DFT results

With BLYP+U, we obtain for ZnCdMnNbO$_6$ (space group P1) (spin-polarized, FM) a total magnetic moment per atom of 0.40 μB per atom.

Calculations on V7Ir (space group I4/mmm) with PBEsol (remark: without LO-TO splitting) yield an ω$_{max}$(Γ) of 318 cm⁻¹.